Calculated properties

vanadium indium carbide (V<sub>2</sub>InC) (P6<sub>3</sub>/mmc); DFT-r2SCAN; elastic shear modulus: 113 GPa; elastic modulus: 276 GPa
Tl2GeSe3 (P-1), (10-1) surface; r2SCAN+rVV10; surface energy: 0.21 J/m2
strontium platinum silicide (SrPt<sub>5</sub>Si<sub>2</sub>) (Immm), (100)-oriented surface; DFT-r2SCAN; E<sub>vac</sub> − E<sub>F</sub>: 4.30 eV
cesium lithium titanium oxide (Cs<sub>2</sub>Li<sub>2</sub>TiO<sub>4</sub>) (P-1); derived from HSE06, and from the study of self-trapping (r2SCAN, with the carrier's self-interaction removed), with any spin-orbit correction; calculated conduction band minimum relative to the small hole polaron level, with any spin-orbit correction to E<sub>g</sub>: 4.06 eV